Cr3Si-type Mo<sub>3</sub>Si / PBE / formation energy per atom: -0.32 eV/atom; vs lab value: formation enthalpy -27.82 kcal/mol (298 K)
rhombohedral BaTiO<sub>3</sub>, external pressure of 5 GPa / PBE / (V − V<sub>0</sub>)/V<sub>0</sub>: -4.459 %
lithium vanadium fluoride LiVF<sub>3</sub> in R-3 / r²SCANh / theoretical direct band gap: 4.558 eV / largest on-site spin moment: 2.590 μ_B
magnesium zinc oxide MgZnO<sub>2</sub> in R-3m, biaxial ε<sub>∥</sub> = -0.5%, (0001) plane / HSE06@PBE / theoretical E<sub>gap</sub>: 4.79 eV; vs lab value: Mg0.5Zn0.5O (alloy): band gap 4.5 eV (film, metastable solid solution)